First-principles data

1. LiCdI3 in C2/m, sheet, 1 layer: rev-vdW-DF2 electron affinity (EA) 3.77 eV
2. Fe4NbPt5(110) in P4/mmm, 7.7 Å film: r2SCAN meta-GGA surface energy 2.36 J/m^2
3. BiInS3 in Pnma, Cd substituting for Bi, 1 in 8: r2SCAN meta-GGA substitutional energy 1.13 eV
4. CoCuSn4, thin film exposing the (11-20) face, about 9 Å thick ({110} on the underlying cubic axes): DFT (PBEsol) calculated band-gap energy 0.00 eV
5. monoclinic C5V6(110) in C2/m, 4.2 Å film: r2SCAN meta-GGA average distance from each atom to its closest neighbor 1.913 Å, height difference between the highest and lowest nuclei in the film 3.199 Å, minimum interatomic distance 1.868 Å
6. Nb2Pt in P4/nmm: DFT-LDA D(E) averaged from about 0.4 eV below to about 0.4 eV above E_F 0.859 states/eV per atom
7. Ge8Ni7Pt in Cm, Co atom occupying a Ni lattice site (Co_Ni) (site 4 of 5), 1 in 14: HSE06 hybrid DFT D(E) averaged from about 0.4 eV below to about 0.4 eV above E_F 0.217 states/eV per atom
8. C4TaTi4V3 in R3m: HISS D(E) averaged from about 0.4 eV below to about 0.4 eV above E_F 0.500 states/eV per atom
9. B6Sr(110) in Pm-3m, 14.8 Å film: TPSS work function Φ 4.75 eV; vs lab value: B6Sr (Pm-3m): work function 2.67 eV (thermionic emission)
10. CoMo3 in Pm-3n, Ni atom occupying a Co lattice site (Ni_Co), 1 in 8: DFT (PBEsol) a-axis length 4.831 Å, ⟨d⟩ from the doped site to its 12 NNs 2.705 Å, ΔV_atom/V_atom 0.010 %
11. Ag2F8U in I4/mmm: HSE06 hybrid DFT formation energy per atom -2.60 eV atom⁻¹
12. O4TiV(110) in Pmma, 7.9 Å film: vdW-DF2 (remark: doubtful: it includes the strain energy of another functional's geometry) surface energy 1.06 J/m^2
13. Au6CuPd in P4/mmm, neutral Au vacancy (V_Au) (next to 8 Au and 4 Pd), 32-atom cell: r2SCAN meta-GGA average outward relaxation of the first-neighbor shell around the defect -0.046 Å, largest host-atom relaxation distance 0.057 Å
14. Ag2Cu4Ni in R3m: DFT (PBEsol) formation energy per atom 0.12 eV atom⁻¹
15. AlScTiZr(100) in P4/nmm, 4.2 Å film: DFT (PBEsol) calculated band-gap energy 0.00 eV
16. sodalite-type Al6Cd4O12Te, neutral Cd interstitial (Cd_i), 46-atom cell, from the pure elements: SOGGA (remark: doubtful: it includes the strain energy of another functional's geometry) E_form 1.99 eV